Calculated properties

interstitial As at the Σ7 (321)[-111] symmetric tilt grain boundary in diamond-cubic Si, charge 0, GB area of 1.66 nm² per solute atom
functional: DFT (r2SCAN)
remark: not checked against measurements
solute trapping energy at the most stable trap site relative to an interstitial site in bulk Si, negative if trapped: -3.53 eV